First-principles data

compound & symmetry & case & theory & average electron effective mass [m0] \\
\hline
Ga8P7Sb & I-42m & - & r2SCAN meta-GGA & 0.35 \\
C2H8N2 & P21/c & at 1 GPa & rVV10 & 0.60 \\